First-principles data

formula  space group  case  theory  remark  calculated band gap [eV]  expt.
MnFePt6  P4/mmm  -0.8% biaxial strain in the (100) plane  SCAN  -  0.0  -
6H-zinc sulfide  -  -1.5% (0001) biaxial strain  HSE06@PBE  -  3.2  unstrained ZnS (6H, P63mc): band gap 3.84 eV
ordered W0.5Mo0.5O3  P4/mmm  -  DFT (LDA)  -  0.0  -
ordered Hf0.75Zr0.25O2  P-4m2  +1.6% (110) biaxial strain  DFT-PBE  -  4.5  -
antifluorite lithium sulfide  -  -  LDA+SOC  -  3.1  -
B1 mercury telluride  -  initial structure: rock salt  DFT (LDA)  -  0.0  HgTe (phase not stated): band gap 0.0 eV (zero-gap material)
N3Ru2Zr  Immm  -  DFT-PBE  -  0.0  -
GaAl2F9  P4/mmm  -  PBE0@PBE  -  8.3  -
AlBN2  R3m  -  DFT-r2SCAN  -  3.8  -
SnS2  -  sheet  DFT-PBEsol  -  1.5  -
Mg3Al4  C2/m  -  DFT-PBE  -  0.0  -
AlGaIn2S6  P-6m2  under 3 GPa  HSE06@PBE  -  1.5  -
GeMoSi3Ti3  Pmm2  -  DFT-r2SCAN  -  0.0  -
Cd3HgSe2Te2  Pmm2  -2% (001) biaxial strain  PBE+D3  doubtful: the gap is so narrow that the bands may be crossed or inverted  0.1  -
Ag2CaGeO4  I-42m  [100] axis strained by +2.4%, remaining dimensions unchanged  PBE0@PBE  -  2.7  -
Li2NbO6Ta  R-3  -  DFT (LDA)  -  2.8  -
Br12Cs4GeSn  R-3m  -  HSE06@PBE  -  2.0  -
Mo2CoS4  C2/m  +2% biaxial strain in the (010) plane  DFT-r2SCAN  -  0.0  -
PdSi  F-43m  -  RPBE  -  0.0  PdSi (B31, Pnma): band gap 0 eV (a metal, no gap)
ordered Ge0.5Si0.5C  R3m  -  PBE0@PBE  -  2.9  -
ordered AlAs0.5Sb0.5  R3m  under +3.6% shear between [0001] and [1-100]  HSE06@PBE  -  1.1  -
rock-salt gadolinium arsenide  -  -  DFT-HSE06  -  0.0  -
rock-salt SnTe  Fm-3m  -2% biaxial strain in the (110) plane  DFT-HSE06  -  0.0  unstrained SnTe (NaCl type, Fm-3m): band gap 0.3 eV
AgCuAl  P3m1  at 3 GPa  DFT (LDA)  -  0.0  -